DFT results

We ran RPBE on F2 adsorbed on W(110), with half a layer of O in threefold hollows (2×1) (coverage 0.88 per nm², reacted: split into 2 × F (on W), 1 F-F bond opened) and found that its shortest F-W bond length between adsorbate and surface is 2.10 angstrom.